Calculated properties

[rigid-ion Morse (force field)] SnGeO4 (F-43m): lowest zone-centre optic mode frequency (negative when imaginary) = 86.59 1/cm